Simulation summary

| Crystal | System | Functional | Remark | Result |
|---|---|---|---|---|
| Co(CH3COCHCOCH3)3 in solid form | molecular crystal in the P21/c structure, primitive cell of 4 formula units | r2SCAN-D4//rev-vdW-DF2 | the same calculation in rev-vdW-DF2 missed its lab check on differences between like compounds | energy of sublimation in the static-lattice approximation 135.8 kJ/mol; molar sublimation enthalpy Δ_subH_m(298 K) 129.1 kJ/mol; D4 London dispersion contribution to the sublimation energy (no vibrations) 80.4 kJ/mol |
| sublimation In2(C7H8NO)2(Me)4(s) → In2(C7H8NO)2(Me)4(g) (C7H8NO has SMILES CC([O-])c1ccccn1) | hypothetical P2/c molecular crystal with 2 formula units in the primitive cell, packing taken from the Ga analog | r2SCAN+rVV10//rev-vdW-DF2 | the same calculation in rev-vdW-DF2 missed its lab check on differences between like compounds | energy of sublimation in the static-lattice approximation 168.4 kJ/mol; subl. enthalpy (298 K, ΔE_static − 2RT approximation) 163.4 kJ/mol |
| solid Rh(acac)(C2H4)2 | orthorhombic molecular crystal, Pnma (No. 62), Z = 4 | PBE0-D4//rev-vdW-DF2 | the same calculation in rev-vdW-DF2 missed its lab check on differences between like compounds | energy of sublimation in the static-lattice approximation 97.1 kJ/mol; molar sublimation enthalpy Δ_subH_m(298 K) 92.1 kJ/mol; D4 London dispersion contribution to the sublimation energy (no vibrations) 102.0 kJ/mol |
| solid Nb(dmamp)2(NtBu)Cl | hypothetical P21/c molecular crystal with 4 formula units in the primitive cell, packing taken from the Ta analog | PBE0-D4//rev-vdW-DF2 | the same calculation in rev-vdW-DF2 missed its lab check on differences between like compounds | energy of sublimation in the static-lattice approximation 101.7 kJ/mol; subl. enthalpy (298 K, ΔE_static − 2RT approximation) 96.8 kJ/mol; D4 London dispersion contribution to the sublimation energy (no vibrations) 115.1 kJ/mol |
| sublimation Ti2(C3H9NSi)2(C5H4Me)2Cl2(s) → Ti2(C3H9NSi)2(C5H4Me)2Cl2(g) (C3H9NSi has SMILES C[Si](C)(C)[N-2]) | molecular crystal in the P4̄21c structure, primitive cell of 4 formula units | rev-vdW-DF2 | this method missed its lab check on differences between like compounds; this functional's sublimation energies depend on the pseudopotentials | energy of sublimation in the static-lattice approximation 146.1 kJ/mol; subl. enthalpy (298 K, ΔE_static − 2RT approximation) 141.2 kJ/mol; cohesive energy of the crystal relative to unrelaxed molecules 158.6 kJ/mol; intramolecular energy change on going from the crystal conformation to the relaxed gas-phase conformation -12.4 kJ/mol |
| the sublimation Al2(C4H11N2)2(Me)4(s) → Al2(C4H11N2)2(Me)4(g) (C4H11N2 has SMILES CC(C)(C)N[NH-]) | molecular crystal, space group Pca21, 4 formula units per primitive cell, hypothetical packing copied from the Ga analogue, an ordered model of a disordered crystal | r2SCAN+rVV10//rev-vdW-DF2 | the same calculation in rev-vdW-DF2 missed its lab check on differences between like compounds | energy of sublimation in the static-lattice approximation 124.8 kJ/mol; subl. enthalpy (298 K, ΔE_static − 2RT approximation) 119.8 kJ/mol |
| sublimation In2(CH2SiMe3)4(OiPr)2(s) → In2(CH2SiMe3)4(OiPr)2(g) (CH2SiMe3 has SMILES C[Si](C)(C)[CH2-]) | molecular crystal in the P1̄ structure, primitive cell of 2 formula units | PBE0-D4//rev-vdW-DF2 | the same calculation in rev-vdW-DF2 missed its lab check on differences between like compounds | energy of sublimation in the static-lattice approximation 141.7 kJ/mol; subl. enthalpy (298 K, ΔE_static − 2RT approximation) 136.7 kJ/mol; D4 London dispersion contribution to the sublimation energy (no vibrations) 169.0 kJ/mol |
| solid Mo(C9H15N2Si)2O2 (C9H15N2Si has SMILES Cc1cccc([N-][Si](C)(C)C)n1) | molecular crystal, space group P21/c, 4 formula units per primitive cell | r2SCAN-D4//rev-vdW-DF2 | the same calculation in rev-vdW-DF2 missed its lab check on differences between like compounds | energy of sublimation in the static-lattice approximation 151.8 kJ/mol; subl. enthalpy (298 K, ΔE_static − 2RT approximation) 146.9 kJ/mol; D4 London dispersion contribution to the sublimation energy (no vibrations) 96.7 kJ/mol |
| bulk solid AsCl₃ | molecular solid, space group P212121, 4 formula units in the primitive cell | rev-vdW-DF2 | this method missed its lab check on differences between like compounds; this functional's sublimation energies depend on the pseudopotentials | energy of sublimation in the static-lattice approximation 61.5 kJ/mol; molar sublimation enthalpy Δ_subH_m(298 K) 56.6 kJ/mol; cohesive energy of the crystal relative to unrelaxed molecules 64.2 kJ/mol; intramolecular energy change on going from the crystal conformation to the relaxed gas-phase conformation -2.7 kJ/mol |
| solid Rh(C6H10)(C5H5) (C6H10 has SMILES C=CCCC=C) | molecular crystal, space group Pc, 2 formula units per primitive cell, hypothetical packing copied from the Co analogue, an ordered model of a disordered crystal | r2SCAN-D4//rev-vdW-DF2 | the same calculation in rev-vdW-DF2 missed its lab check on differences between like compounds | energy of sublimation in the static-lattice approximation 84.2 kJ/mol; subl. enthalpy (298 K, ΔE_static − 2RT approximation) 79.2 kJ/mol; D4 London dispersion contribution to the sublimation energy (no vibrations) 54.9 kJ/mol |
| sublimation 1/2 In2(dmae)2(Me)4(s) → InC6H16NO(g) | molecular crystal, space group Pccn, 4 formula units per primitive cell | r2SCAN+rVV10//rev-vdW-DF2 | the same calculation in rev-vdW-DF2 missed its lab check on differences between like compounds | energy of sublimation in the static-lattice approximation 142.5 kJ/mol; subl. enthalpy (298 K, ΔE_static − 2RT approximation) 137.6 kJ/mol |
| solid Ru(C5H3BrI)(C5H5) (C5H3BrI has SMILES Brc1c[cH-]cc1I) | molecular crystal, space group P212121, 4 formula units per primitive cell, hypothetical packing copied from the Fe analogue | r2SCAN-D4//rev-vdW-DF2 | the same calculation in rev-vdW-DF2 missed its lab check on differences between like compounds | energy of sublimation in the static-lattice approximation 91.4 kJ/mol; molar sublimation enthalpy Δ_subH_m(298 K) 86.6 kJ/mol; D4 London dispersion contribution to the sublimation energy (no vibrations) 57.2 kJ/mol |